Calculated properties

DFT-r2SCAN run on triclinic Ca4K2Si8O21 (P-1, #2) finished: mass density = 2.76 g/cm3, energy above the convex hull of competing phases = -3 meV atom⁻¹, energy of cohesion = 6.16 eV/atom